Computed values

Task: estimate the DFT-r2SCAN result for a free-standing 0.47 nm thick (111) film of Al3Sc (Pm-3m) (2 atomic layers, 300 K, current along [1-21]) (remark: not checked against measurements).
Answer: electrical conductivity normalized to the bulk value for the same constant relaxation time 0.671